rhombohedral titanium tin platinum sulfide TiSnPtS6 (R3) was studied in SevenNet-0+D3(BJ) (machine-learned potential) (remark: doubtful: it relaxed to a cell whose proportions differ from the given one's by over 8%), where its elastic constant C44 equals 4.38 GPa and its Poisson's ratio (Hill average) equals 0.363.

Within GGA-PBEsol, Rb2BaSnI6 (R3) is found to have an elastic constant C44 of 5.27 GPa, a highest zone-centre vibration of the computed cell of 106.2 cm⁻¹, a Poisson's ratio (Hill average) of 0.379, a longitudinal speed of sound in a polycrystal of 2.169 km/s, a transverse speed of sound in a polycrystal of 0.959 km/s and an elastic Debye temperature of 88.11 K.

tetragonal intermetallic MgScRh (I4mm) was studied in HSE, where its elastic constant C44 equals 61.87 GPa, its Poisson's ratio (Hill average) equals 0.245, its longitudinal speed of sound in a polycrystal equals 5.220 km/s, its transverse speed of sound in a polycrystal equals 3.033 km/s and its elastic Debye temperature equals 379.8 K.

Within PET-MAD-S 1.6 (machine-learned potential), Na2Mg2AsSb (P4mm) is found to have an elastic constant C44 of 19.21 GPa, a Poisson's ratio (Hill average) of 0.216, a longitudinal speed of sound in a polycrystal of 4.424 km/s, a transverse speed of sound in a polycrystal of 2.661 km/s and an elastic Debye temperature of 300.1 K.

rhombohedral SrLaNO (R3m) was studied in PET-OMat-S (machine-learned potential), where its elastic constant C44 equals 41.72 GPa, its Poisson's ratio (Hill average) equals 0.284, its longitudinal speed of sound in a polycrystal equals 5.300 km/s, its transverse speed of sound in a polycrystal equals 2.911 km/s and its elastic Debye temperature equals 366.1 K.

Within MACE-MPA-0 (machine-learned potential), Al4SnSb (P4/mmm) is found to have an elastic constant C44 of 8.44 GPa and a Poisson's ratio (Hill average) of 0.416.

Within SevenNet-l3i5 (machine-learned potential), tetragonal rubidium magnesium thallium fluoride RbMgTlF4 (I4mm) is found to have an elastic constant C44 of 9.45 GPa, a Poisson's ratio (Hill average) of 0.285, a longitudinal speed of sound in a polycrystal of 3.155 km/s, a transverse speed of sound in a polycrystal of 1.729 km/s and an elastic Debye temperature of 222.2 K.

Within PET-MAD-S 1.6+D3(BJ) (machine-learned potential), TeAsCl (P3m1) is found to have an elastic constant C44 of 15.88 GPa and a Poisson's ratio (Hill average) of 0.237.

Within PET-OMat-S (machine-learned potential), tetragonal Ag2ZnGeTe4 (I-42m) is found to have an elastic constant C44 of 21.94 GPa, a Poisson's ratio (Hill average) of 0.327, a longitudinal speed of sound in a polycrystal of 3.250 km/s, a transverse speed of sound in a polycrystal of 1.649 km/s and an elastic Debye temperature of 174.0 K.

Within PET-OMat-S (machine-learned potential), trigonal intermetallic Pt2Ga2Al (P-3m1) is found to have an elastic constant C44 of 50.43 GPa, a Poisson's ratio (Hill average) of 0.335, a longitudinal speed of sound in a polycrystal of 4.270 km/s, a transverse speed of sound in a polycrystal of 2.125 km/s and an elastic Debye temperature of 277.7 K.

Ti4ZrCu (P4/mmm) was studied in SevenNet-l3i5 (machine-learned potential) (remark: doubtful: it relaxed to a cell whose proportions differ from the given one's by over 8%), where its elastic constant C44 equals 28.25 GPa, its Poisson's ratio (Hill average) equals 0.429, its longitudinal speed of sound in a polycrystal equals 4.873 km/s, its transverse speed of sound in a polycrystal equals 1.719 km/s and its elastic Debye temperature equals 224.3 K.

PtCd3 (P4/mmm) was studied in PET-OMAD-S (machine-learned potential), where its elastic constant C44 equals 19.57 GPa, its Poisson's ratio (Hill average) equals 0.363, its longitudinal speed of sound in a polycrystal equals 3.222 km/s, its transverse speed of sound in a polycrystal equals 1.496 km/s and its elastic Debye temperature equals 189.4 K.

Within HSE, tetragonal intermetallic V2WIn (P4/mmm) is found to have an elastic constant C44 of 112.2 GPa, a Poisson's ratio (Hill average) of 0.275, a longitudinal speed of sound in a polycrystal of 5.062 km/s, a transverse speed of sound in a polycrystal of 2.818 km/s and an elastic Debye temperature of 372.7 K.

Mn2PdGe (P4/mmm) was studied in PET-OMat-S (machine-learned potential), where its elastic constant C44 equals 82.90 GPa, its Poisson's ratio (Hill average) equals 0.284, its longitudinal speed of sound in a polycrystal equals 4.383 km/s, its transverse speed of sound in a polycrystal equals 2.406 km/s and its elastic Debye temperature equals 332.3 K.

Within PET-OMAD-S (machine-learned potential), tetragonal Ca4BiTe2Cl (I4/mmm) is found to have an elastic constant C44 of 16.42 GPa, a Poisson's ratio (Hill average) of 0.232, a longitudinal speed of sound in a polycrystal of 3.751 km/s, a transverse speed of sound in a polycrystal of 2.215 km/s and an elastic Debye temperature of 233.9 K.

In2GaAlSb4 (I-4) was studied in PET-OMat-S+D3(BJ) (machine-learned potential), where its elastic constant C44 equals 29.80 GPa, its highest zone-centre vibration of the computed cell equals 308.1 cm⁻¹, its Poisson's ratio (Hill average) equals 0.291, its Vickers hardness (empirical estimate) equals 3.386 GPa, its longitudinal speed of sound in a polycrystal equals 3.785 km/s and its transverse speed of sound in a polycrystal equals 2.056 km/s.

rhombohedral intermetallic SrMg2Pd (R3m) was studied in SevenNet-l3i5 (machine-learned potential), where its elastic constant C44 equals 12.86 GPa, its Poisson's ratio (Hill average) equals 0.309, its longitudinal speed of sound in a polycrystal equals 3.791 km/s, its transverse speed of sound in a polycrystal equals 1.993 km/s and its elastic Debye temperature equals 220.2 K.

Within PET-MAD-S 1.6 (machine-learned potential), trigonal Pb4Cd2Se5Te (P-3m1) is found to have an elastic constant C44 of 25.95 GPa, a Poisson's ratio (Hill average) of 0.321, a longitudinal speed of sound in a polycrystal of 3.155 km/s, a transverse speed of sound in a polycrystal of 1.619 km/s and an elastic Debye temperature of 177.4 K.

In4BAs5 (I-4) was studied in GGA-PBEsol, where its elastic constant C44 equals 44.54 GPa, its Poisson's ratio (Hill average) equals 0.277, its Vickers hardness (empirical estimate) equals 5.158 GPa, its longitudinal speed of sound in a polycrystal equals 4.387 km/s, its transverse speed of sound in a polycrystal equals 2.437 km/s and its elastic Debye temperature equals 278.7 K.

Within PET-OMat-S (machine-learned potential), hexagonal tantalum niobium vanadium nitride Ta2Nb3VN6 (P-6m2) is found to have an elastic constant C44 of 143.7 GPa, a Poisson's ratio (Hill average) of 0.285, a longitudinal speed of sound in a polycrystal of 7.294 km/s, a transverse speed of sound in a polycrystal of 3.998 km/s and an elastic Debye temperature of 605.8 K.

Within GFN1-xTB (tight binding), tetragonal AlGa2PAs2 (I-4m2) is found to have an elastic constant C44 of 40.09 GPa, a Poisson's ratio (Hill average) of 0.285, a Vickers hardness (empirical estimate) of 4.799 GPa, a longitudinal speed of sound in a polycrystal of 4.997 km/s, a transverse speed of sound in a polycrystal of 2.738 km/s and an elastic Debye temperature of 321.1 K.

Within SevenNet-l3i5 (machine-learned potential), tetragonal Rb5CuO2Te (P4/mmm) is found to have an elastic constant C44 of 5.47 GPa, a Poisson's ratio (Hill average) of 0.316, a longitudinal speed of sound in a polycrystal of 2.848 km/s, a transverse speed of sound in a polycrystal of 1.476 km/s and an elastic Debye temperature of 152.3 K.

Within PET-OMAD-S (machine-learned potential), tetragonal rhodium silicide Rh3Si (I4/mcm) is found to have an elastic constant C44 of 107.0 GPa, a Poisson's ratio (Hill average) of 0.312, a longitudinal speed of sound in a polycrystal of 6.135 km/s, a transverse speed of sound in a polycrystal of 3.204 km/s and an elastic Debye temperature of 452.6 K.

Within PET-MAD-S 1.6 (machine-learned potential), Al4AuCu (I422) is found to have an elastic constant C44 of 21.56 GPa, a Poisson's ratio (Hill average) of 0.366, a longitudinal speed of sound in a polycrystal of 5.040 km/s, a transverse speed of sound in a polycrystal of 2.319 km/s and an elastic Debye temperature of 309.4 K.

tetragonal intermetallic MoZnAl2 (I-4m2) was studied in HISS, where its elastic constant C44 equals 123.2 GPa, its Poisson's ratio (Hill average) equals 0.195, its longitudinal speed of sound in a polycrystal equals 7.145 km/s, its transverse speed of sound in a polycrystal equals 4.399 km/s and its elastic Debye temperature equals 594.4 K.

rhombohedral Sn3GeSi6 (R3m) was studied in GGA-PBEsol, where its elastic constant C44 equals 37.56 GPa, its Poisson's ratio (Hill average) equals 0.262, its Vickers hardness (empirical estimate) equals 5.736 GPa, its longitudinal speed of sound in a polycrystal equals 5.370 km/s, its transverse speed of sound in a polycrystal equals 3.051 km/s and its elastic Debye temperature equals 348.6 K.

Within MACE-MPA-0 (machine-learned potential), hexagonal Sc2GeN (P6_3/mmc) is found to have an elastic constant C44 of 76.49 GPa, a Poisson's ratio (Hill average) of 0.247, a longitudinal speed of sound in a polycrystal of 6.660 km/s, a transverse speed of sound in a polycrystal of 3.861 km/s and an elastic Debye temperature of 511.9 K.

Within PET-OMAD-S (machine-learned potential), hexagonal tantalum vanadium nitride Ta5VN6 (P-6) is found to have an elastic constant C44 of 198.0 GPa, a Poisson's ratio (Hill average) of 0.252, a longitudinal speed of sound in a polycrystal of 6.337 km/s, a transverse speed of sound in a polycrystal of 3.648 km/s and an elastic Debye temperature of 544.0 K.

Within PET-OMat-S+D3(BJ) (machine-learned potential), tetragonal ZrGeO4 (I-4m2) is found to have an elastic constant C44 of 34.70 GPa, a Poisson's ratio (Hill average) of 0.370, a longitudinal speed of sound in a polycrystal of 6.937 km/s, a transverse speed of sound in a polycrystal of 3.154 km/s and an elastic Debye temperature of 454.5 K.

tetragonal iron aluminum silicide Fe4Al3Si (P4/mmm) was studied in HISS, where its elastic constant C44 equals 148.1 GPa and its largest spin moment on one atom equals 1.157 μB.

tetragonal intermetallic Ti4NbCo3 (P4/mmm) was studied in PET-OMat-S (machine-learned potential), where its elastic constant C44 equals 61.17 GPa, its Poisson's ratio (Hill average) equals 0.359, its longitudinal speed of sound in a polycrystal equals 5.629 km/s, its transverse speed of sound in a polycrystal equals 2.642 km/s and its elastic Debye temperature equals 364.7 K.

tetragonal intermetallic YPd5Ga (P4/mmm) was studied in PET-OMAD-S (machine-learned potential), where its elastic constant C44 equals 52.03 GPa, its Poisson's ratio (Hill average) equals 0.341, its longitudinal speed of sound in a polycrystal equals 4.526 km/s, its transverse speed of sound in a polycrystal equals 2.221 km/s and its elastic Debye temperature equals 291.9 K.